DFT results

Mg replacing In near the interface of an amorphous HfO₂ layer on amorphous In₂O₃, 3.0 angstroms inside the In₂O₃ (amorphous) from interface 1 by TASK (remark: one site in one model; the glass itself may hold the carrier; includes a wider rearrangement of the stack; the same calculation in HSE06 missed its lab check) → thermodynamic charge-state transition energy (+1/-1) measured from the valence band top of amorphous In₂O₃ 0.84 eV